crystal  system  theory  remark  result
hydroxylated m-HfO2(-111) with terminal and bridging OH coverages of 2.3 and 2.3 nm⁻²  surface O atom (bonded to O and 3 Hf; 2.2 Å below the adsorbate-free surface's top heavy atom; one of 2 alike) beside reacted ClF3 (split into ClF2 (on Hf) and F (on Hf)), coverage 0.76 per nm²  PBEsol ΔSCF on r²SCAN+rVV10 geometries  its lab check passed, but had no case like this; other products may be lower; less sure, as electrons probably drifted into a level that the hole pulls down  BE(O 1s) relative to E_vac of the surface prior to adsorption (single-line experimental calibration) 537.55 eV; XPS chemical shift of O 1s from the substrate component 2.20 eV
the reaction RuO(CH3)F3* + H* → RuOF3* + CH4* on Ru(0001)  -  harmonic transition-state theory on RPBE//rev-vdW-DF2  a much lower path may exist; the saddle is mainly another motion than the bond's breaking  log10(k_f/s⁻¹) at 200 °C, per site at unit coverages 0.2; log10(k_f/s⁻¹) at 300 °C, per site at unit coverages 2.5; log10(k_f/s⁻¹) at 400 °C, per site at unit coverages 4.1; log₁₀(k_−1/s⁻¹), reverse step, per site with θ = 1 for each reacting adsorbate, T = 300 °C -5.2
aqueous HF + Nb(O)(OH)2(NHNb(O)(OH)2) reaction that gives Nb(O)(OH)2(NH2) + Nb(O)F(OH)2  undissociated molecules at 1 mol/L in pure water, no explicit solvent  ωB97M-V/SMD//B3LYP-D4  checked against only a few measurements; the continuum hydrates HF too weakly  Δ_rG(25 °C) -97.3 kJ mol⁻¹; electronic energy difference ΔE_el (products minus reactants) -96.0 kJ mol⁻¹
amorphous In-Ga-Zn oxide (In:Ga:Zn = 1:4:1)  Ga atom (bonded to 6 O; 3.71 Å from the defect) at an O vacancy holding one H (charge +1; as H on metal; the missing O was bonded to 3 Ga; nearest metals Ga at 1.8 Å, Ga at 2.0 Å, Ga at 2.2 Å, Ga at 3.1 Å and Zn at 3.1 Å)  r²SCAN  such values missed their lab check; a learned potential made the glass  gallium-71 quadrupolar coupling C_Q 4.5 MHz; EFG asymmetry parameter η 0.63